Simulation summary

According to PBEsol, MgZn4Se4Te (space group Imm2) has a cell volume per atom of 24.2 Å3/atom.